* Ca2CuSi (Amm2), at the lattice parameters of Ca2IrSi: LAK DOS within ~0.2 eV of E_F 0.627 states/eV per atom, mean Fermi velocity ⟨v_F⟩ 3.624 10⁵ m/s
* CoCu5 (P4/mmm), +2.25% strain along the [001] axis, no transverse cell relaxation: TASK DOS within ~0.2 eV of E_F 0.406 states/eV per atom, spin polarisation of the electronic states near the Fermi level -41.19 %, maximum site-projected spin moment 2.041 Bohr magnetons
* δ-AuSn: SCAN DOS within ~0.2 eV of E_F 0.301 states/eV per atom, mean Fermi velocity ⟨v_F⟩ 11.61 10⁵ m/s
* HgSbP (P3m1): LDA (VWN) DOS within ~0.2 eV of E_F 0.294 states/eV per atom, mean Fermi velocity ⟨v_F⟩ 9.467 10⁵ m/s
* PdPtNi2GeSi (P4mm), uniaxially strained by -1.6% along [110]: DFT-r2SCAN DOS within ~0.2 eV of E_F 0.171 states/eV per atom, E_strained − E_unstrained 2.613 meV per atom, uniaxial stress (+ tensile, − compressive) -4.033 GPa
* BaPd2Pt2Ag (Imm2): DFT-r2SCAN DOS within ~0.2 eV of E_F 0.512 states/eV per atom
* TiAs (P63/mmc), uniaxially strained by +1.5% along [11-20]: DFT-r2SCAN DOS within ~0.2 eV of E_F 0.470 states/eV per atom, E_strained − E_unstrained 1.884 meV per atom, uniaxial stress (+ tensile, − compressive) 2.305 GPa
* Ag2As (P4/nmm): DFT (LDA) DOS within ~0.2 eV of E_F 0.412 states/eV per atom
* RhNiP (F-43m), at the lattice parameters of CuNiP: DFT-HSE06 DOS within ~0.2 eV of E_F 0.328 states/eV per atom, maximum site-projected spin moment 0.000 Bohr magnetons
* LaSc2Cu (P4mm): DFT (LDA) DOS within ~0.2 eV of E_F 1.641 states/eV per atom, mean Fermi velocity ⟨v_F⟩ 2.098 10⁵ m/s, Hill shear modulus 22.02 GPa, aggregate Young's modulus Y (VRH) 58.75 GPa, C11 90.78 GPa, C12 36.93 GPa
* Al4NP2Bi (P-4m2): DFT-HSE06 DOS within ~0.2 eV of E_F 0.033 states/eV per atom, Hill shear modulus 44.46 GPa, aggregate Young's modulus Y (VRH) 114.5 GPa, C11 162.9 GPa, C12 58.67 GPa, C13 65.89 GPa
* Pd8Te (I4/mmm), -1% uniaxial strain along [001]: vdW-DF2 DOS within ~0.2 eV of E_F 1.020 states/eV per atom
* hcp Ru, uniaxially strained by +1% along [1-100]: MS2 DOS within ~0.2 eV of E_F 0.792 states/eV per atom, mean Fermi velocity ⟨v_F⟩ 6.518 10⁵ m/s
* YInCu (I4mm): DFT (LDA) DOS within ~0.2 eV of E_F 0.674 states/eV per atom, mean Fermi velocity ⟨v_F⟩ 4.635 10⁵ m/s
* HfV2WN4 (Pmm2), on the lattice of HfNb2WN4: MS-B86bl DOS within ~0.2 eV of E_F 0.347 states/eV per atom
* LaRh2Pt3 (Cmmm): DFT-HSE06 DOS within ~0.2 eV of E_F 0.545 states/eV per atom